With r2SCAN+rVV10, we obtain for Cl$_{2}$ adsorbed on amorphous Al$_{2}$O$_{3}$ with 7.2 F per nm² (intact molecule, surface coverage 0.90 nm^-2) (remark: one small patch, and a learned potential made the glass; the surface is metastable, as it has a lower form) a shortest Cl_ads–Al_surf bond distance of 2.62 Å and a maximum adsorption-induced Cl–Cl bond length change of 0.016 Å.
Calculations on Cu(Me-amd) adsorbed on Al/Cu-terminated η2-CuAl(001) (axes b < c < a) (Me-amd: N,N'-dimethylacetamidinate) with optB88-vdW//rev-vdW-DF2 (remark: the same calculation in rev-vdW-DF2 missed its lab check) yield an adsorption energy, with more negative values meaning stronger binding of -4.60 eV and a formation energy relative to Cu(s), CH$_{4}$(g), NH$_{3}$(g) and H$_{2}$(g) of 2.80 eV.
With RPA@PBEsol//r2SCAN+rVV10, we obtain for the reaction 1/2 Cl2(g) → Cl(surface) on Cl-covered GaN(10$\bar{1}$0) at a coverage of 12.2 Cl atoms/nm², starting from the clean surface (0.99 nm² surface cell) (remark: not checked against measurements; a rebuilt layer, which a real surface needn't reach) a mean energy of reaction for building up this coverage from zero of -1.30 eV.
Calculations on a hydroxyl's O at interstitial H (charge +1) in amorphous indium gallium zinc oxide with an atomic ratio of In:Ga:Zn = 3:1:2 with LAK with a full core hole on r2SCAN geometries (remark: such values missed their lab check; a learned potential made the glass; some sites aren't minima in HSE06; some sites include a lasting rearrangement of the glass) yield a per-atom defect-induced shift of the O K-edge onset, averaged over the 3 O sites coordinated by 2 In of 1.95 eV, a shift in the O K-edge absorption threshold from that of the same atom with no defect, average of the 9 sites with bonds to 2 indium and 1 zinc atoms of 2.02 eV, a per-atom defect-induced shift of the O K-edge onset, averaged over the 6 O sites coordinated by 3 In of 2.09 eV, a 29-site average of the O K-edge NEXAFS centroid shift with respect to the same atom in the defect-free cell of 0.97 eV, a lowest value over 29 sites of the oxygen K-edge X-ray absorption centroid shift, referenced to the same atom without the defect of 0.61 eV and a maximum signed shift among 29 sites of the O K-edge NEXAFS centroid from that of the same atom in the defect-free cell of 1.58 eV.
With ωB97X-D3(BJ), we obtain for gaseous Cr(C6H6)(CO)3⁻ (doublet, anion of: (benzene)tricarbonylchromium) (remark: the ion is at best metastable) a Hirshfeld partial charge on chromium of 0.23 e, a Hirshfeld charge on the benzene ligand of -0.45 e, a least positive net Hirshfeld charge on one coordinated CO of -0.27 e, a most positive stockholder (Hirshfeld) charge on a single carbon monoxide ligand of -0.25 e, a Hirshfeld spin density on Cr of 0.24 and a Hirshfeld spin population on the benzene ligand of 0.81.
Calculations on the H-N pair (interstitial H and interstitial N) in Ir (Fm-3m) (108-site supercell) with RPBE on rescaled r2SCAN geometries (remark: not checked against measurements) yield an E$_{b}$ of the most stable configuration found (E$_{b}$ > 0 for attraction) of 0.067 eV.
Calculations on a surface Ru atom (bonded to 9 Ru, and to 2 C of the adsorbate; level with the adsorbate-free surface's top heavy atom) beside intact adsorbed HfCp2Me2 on clean (0001) surface of ruthenium (adsorbate coverage of 0.99 per nm²) with r2SCAN on r2SCAN+rVV10 geometries (remark: partly dissociated, with a bond stretched by over 18%) yield a Bader charge on Ru in the ground state of 0.09 e and a final-state Bader charge of Ru, including the core-hole charge of -0.20 e.
Calculations on a surface F atom (bonded to Si of the adsorbate; 1.9 Å below the adsorbate-free surface's top heavy atom) beside reacted Si2Cl6 (split into Cl5FSi2 (with F from the slab, on Hf) and Cl (on Hf)) on amorphous HfO2 with 6.7 F per nm² (coverage 0.84 per nm²) with r2SCAN ΔSCF on r2SCAN+rVV10 geometries (remark: its lab check passed, but had no case like this; one small patch, and a learned potential made the glass; the surface is metastable, as it has a lower form; other products may be lower) yield a BE(F 1s) relative to E$_{vac}$ of the surface prior to adsorption (single-line experimental calibration) of 692.99 eV.
Calculations on the aqueous equilibrium [Ti(C2O4)(OH)2(H2O)2] + C2H2O4 ⇌ [Ti(C2O4)2(H2O)3] + H2O (ligand, in any protonation state: oxalate) with LC-ωPBE-D3(BJ)/SMD//B3LYP-D4 with no outer waters (remark: not checked against measurements, and ωB97M-V/SMD's mean absolute error on binding constants is 9.3 log units) yield a logarithmic equilibrium constant log K at 25 °C of -2.7.
Calculations on molybdenum as a solute on the (111) face of Rh (Fm$\bar{3}$m) (vicinal (332) face without reconstruction, 12.3 Å terraces separated by close-packed B ledges (triangular microfacets), one ledge-attached Mo adatom per 8.0 Å of ledge) with LDA on rescaled PBEsol geometries yield a local magnetic moment on Mo of 0.0 μ_B.
Calculations on interstitial H in amorphous In-W oxide (In:W = 5:1) (165-atom sample no. 1) with HISS + transition-state theory with r2SCAN prefactors (remark: a learned potential made the glass; the activation energy is too high, to judge by measurements on In-Ga-Zn oxides) yield a log10(D [cm²/s]) (q = +1, T = 100 °C) of -19.7, a log10(D [cm²/s]) (q = +1, T = 200 °C) of -15.9, a log10(D [cm²/s]) (q = +1, T = 300 °C) of -13.5 and a log10(D [cm²/s]) (q = +1, T = 400 °C) of -11.7.
Calculations on polar orthorhombic HfO$_{2}$ (space group 29) with cation-site Pr at 18.8% and compensating O vacancies on 4.69% of the O sublattice (σ = 0, single SQS configuration, Hf$_{26}$Pr$_{6}$O$_{61}$) with DFT (LDA) (remark: not checked against measurements; the polar phase is strongly distorted) yield an average high-frequency dielectric constant ε$_{∞}$ of 5.01.
Calculations on one Kr atom in vitreous TiSi$_{2}$O$_{6}$ with rev-vdW-DF2 on r2SCAN+rVV10 geometries (remark: not checked against measurements; a learned potential made the glass; in some cells counted from a lower form of the glass) yield a ΔE$_{sol}$ (free gas → lowest-energy site, negative if exothermic, median over 5 cells) of -0.21 eV.
With r2SCAN on HSE06 geometries, we obtain for the vacancy-B pair (V$_\text{Mg}$–B$_\text{Mg}$) in rock-salt MgO (charge 0, spin 1/2, about Cs symmetry, nucleus: Mg with 6 O at 2.00 to 2.23 Å, 2.23 Å from the atom with the most spin) (remark: HSE06, which gave the structure, may spread the hole too far) an e²qQ/h for ²⁵Mg of 3.81 MHz and a site spin magnetisation (Voronoi-cell integration) of 0.004 electrons.
With HSE06 on r2SCAN geometries, we obtain for an O atom (bonded to 2 In and 1 Ga; 1.59 Å from the defect) at interstitial H (charge +1; as a hydroxyl; nearest metals In at 2.5 Å, In at 2.5 Å, In at 2.7 Å, Ga at 2.7 Å and Ga at 2.7 Å) in In-Ga-O in the amorphous phase (In:Ga at. ratio 1:2) (remark: such values missed their lab check; a learned potential made the glass) a C_Q (e²qQ/h) of ¹⁷O of 4.13 MHz.
Calculations on a Ga atom (bonded to 5 O; 4.00 Å from the defect) at an O vacancy (charge 0; the missing O was bonded to 1 In, 1 Ga and 1 Zn; nearest metals In at 1.8 Å, Ga at 2.0 Å, Zn at 2.2 Å, In at 3.3 Å and In at 3.5 Å) in amorphous indium gallium zinc oxide with an atomic ratio of In:Ga:Zn = 2:3:1 with LAK on r2SCAN geometries (remark: such values missed their lab check; a learned potential made the glass; includes a lasting rearrangement of the glass; the sign means little, as η is near 1) yield a nuclear quadrupole coupling constant C_Q of ⁷¹Ga of -16.3 MHz.
Calculations on an In atom (bonded to 6 O at 2.12 to 2.53 Å) in amorphous In-Zn oxide (In:Zn = 1:2) (defect-free, quenched sample 3) with HSE06 on r2SCAN geometries (remark: such values missed their lab check, which had only other elements; a learned potential made the glass) yield an indium-115 quadrupolar coupling C_Q of 167 MHz.
With r2SCAN-D4//ωB97X-D3(BJ), we obtain for gaseous Hf(NHMe)(NMe2)3 (name: tris(dimethylamido)(methylamido)hafnium) (remark: not checked against measurements) a VIE of 6.80 eV and an AIE of 6.59 eV.
Calculations on the band of the bend of CH bonded to two C, Mo and Pt (mixed with the rock of CH3 bonded to C; bend of CH bonded to two C and three Mo; one mode per cell) at the reacting site after the step Pt(MeCp)Me3 → Pt(MeCp)Me2* + Me* on bare Mo(110) (1.1 nm² cell) with r2SCAN+rVV10 (remark: not checked against measurements; other bonds also changed, which the equation doesn't show; the product may have lower forms) yield an I$_{IR}$ per cell (E ⊥ surface) of 3.0 km/mol.
Calculations on perovskite SrZrO$_{3}$ with 1 Zr replaced by Si in a supercell of 8 formula units (R$\bar{3}$ structure at its equilibrium lattice parameters) with HSE06 on r2SCAN+rVV10 geometries (remark: not checked against measurements) yield a calculated energy gap of 5.13 eV.
Calculations on a Zn atom (neighbours O at 1.97, 2.00 and 2.00 Å; H at 1.57 Å; nearest metal Ga at 2.70 Å; 1.57 Å from the defect) at an O vacancy holding one H (charge -1; as H on metal; the missing O was bonded to 1 Ga and 3 Zn; nearest metals Zn at 1.7 Å, Ga at 1.7 Å, Zn at 1.8 Å, Zn at 2.1 Å and Zn at 3.7 Å) in Ga-Zn-O in the amorphous phase (Ga:Zn at. ratio 1:1) with LAK ΔSCF on r2SCAN geometries (remark: not checked against measurements; a learned potential made the glass; it may ionize in a larger cell; metals trap two of the electrons; without the cell's charged background, about 0.2 eV higher per unit of positive charge) yield a Zn 2p core-level binding energy shift relative to the Zn average in the defect-free film of -0.18 eV.
With optB88-vdW//rev-vdW-DF2, we obtain for the reaction Co(tmeda)Cl* + Al(C2H5)3Cl* → Co(tmeda)(C2H5)Cl* + Al(C2H5)2Cl* on Al/Co-terminated CoAl(110) (tmeda: tetramethylethylenediamine) (remark: the same calculation in rev-vdW-DF2 missed its lab check; the program warned about an electronic state; only an estimate, as no saddle converged) a reaction barrier referenced to the separately adsorbed reactants of 1.93 eV.
With ωB97M-V/SMD//B3LYP-D4, we obtain for the third intermediate in the aqueous cleavage of the Si-Si bond of SiF3-SiH3 (a cluster model of silicon) by NH2O⁻ (3 further explicit waters, etchant at 1 mol/L, associative path; at this point: adduct) a WBI of the Si–Si bond to the leaving group of 0.88, an IAO partial charge of the central Si of 1.64 e, a partial charge on the leaving silicon from intrinsic atomic orbital analysis of 0.26 e and a Wiberg index of the Si–O bond just formed of 0.74.
With harmonic transition-state theory on optB88-vdW//rev-vdW-DF2, we obtain for the reaction AlCl* → Al* + Cl* on Al/Ru-terminated RuAl(110) (remark: the same calculation in rev-vdW-DF2 missed its lab check on barriers) a log₁₀ of the forward rate constant k$_{f}$ (s⁻¹) at 200 °C of 5.5, a log₁₀ of the forward rate constant k$_{f}$ (s⁻¹) at 300 °C of 6.7, a log₁₀ of the forward rate constant k$_{f}$ (s⁻¹) at 400 °C of 7.5, a log10(k$_{rev}$/s⁻¹) at 300 °C, per site at unit coverages of 10.6 and a log10 of the reactive uptake coefficient per gas-surface collision at T = 300 °C of 0.0.